Crystal & Space group & System & Functional & Refractive index n at 589 nm (below the direct band gap) & Refractive-index anisotropy Δn at 589 nm (when below the direct energy gap) \\
\hline
BaSbO$_{3}$ & Fm$\bar{3}$m, #225 & gap: HSE06, wavelength: 589, thickness: 500 & r2SCAN with independent particles and HSE06's gap, at 589 nm & 2.67 & 0.000 \\
AlCs$_{3}$O$_{3}$ & P2$_{1}$/c, #14 & gap: G0W0, wavelength: 589, thickness: 500 & r2SCAN with independent particles and G0W0's gap, at 589 nm & 1.74 & 0.012 \\
SnMgLi$_{2}$Se$_{4}$ & Pc, #7 & gap: HSE06, wavelength: 589, thickness: 500 & r2SCAN+rVV10 with independent particles and HSE06's gap, at 589 nm & 2.39 & 0.020 \\
GaLu$_{3}$O$_{6}$ & Cmc2$_{1}$, #36 & gap: HSE06, wavelength: 589, thickness: 500 & r2SCAN with independent particles and HSE06's gap, at 589 nm & 1.97 & 0.036 \\
UMnF$_{6}$ & Fm$\bar{3}$m, #225 & gap: HSE06, wavelength: 589, thickness: 500 & r2SCAN+U with independent particles and HSE06's gap, at 589 nm & 1.45 & 0.003 \\
vacancy-ordered double perovskite SnRb$_{2}$Cl$_{6}$ & - & gap: HSE06, wavelength: 589, thickness: 500 & r2SCAN with independent particles and HSE06's gap, at 589 nm & 1.74 & 0.000 \\
ZrLu$_{2}$O$_{3}$F$_{4}$ & C2, #5 & gap: HSE06, wavelength: 589, thickness: 500 & r2SCAN with independent particles and HSE06's gap, at 589 nm & 1.85 & 0.062 \\
matlockite-type BiOI & - & gap: HSE06, wavelength: 589, thickness: 500 & r2SCAN+rVV10 with independent particles and HSE06's gap, at 589 nm & 2.85 & 0.292 \\